Compound, Space group, Theory, Lowest zone-center optical phonon frequency (negative if imaginary) [cm-1]
Ti2Ta3V3, Immm, SevenNet-0 (machine-learned potential), 54.87